First-principles data

Bi₄Sc₃ThLa₂Sb₂ (C2/m, monoclinic) by r2SCAN => bulk modulus B0 62 GPa
Al₃GaAs₄ (P4̄m2, tetragonal) by r2SCAN => bulk modulus B0 75 GPa
WAl₂SiON₄ (P6₃mc, hexagonal) by r²SCAN+rVV10 => bulk modulus B0 160 GPa
Lu4GeMo3O14 (R3) by r²SCAN+U => bulk modulus B0 184 GPa
beta-lithium orthovanadate by r²SCAN+rVV10 => bulk modulus B0 72 GPa
wolframite-type indium niobate by r2SCAN => bulk modulus B0 182 GPa [experimental value: bulk modulus = 179 GPa (wolframite)]
Be₅Te₄S (I4̄, tetragonal) by r2SCAN => bulk modulus B0 65 GPa
Be₃Ni₂Si (P3m1, trigonal) by r2SCAN => bulk modulus B0 182 GPa
ScLaGe (P4/nmm, tetragonal) by r2SCAN => bulk modulus B0 63 GPa
Sc₃GeSe₂ (Immm, orthorhombic) by r2SCAN => bulk modulus B0 84 GPa
NiFeGd (Imma, orthorhombic) by r2SCAN => bulk modulus B0 104 GPa
AlInTe₂ (R3m, rhombohedral) by r²SCAN+rVV10 => bulk modulus B0 24 GPa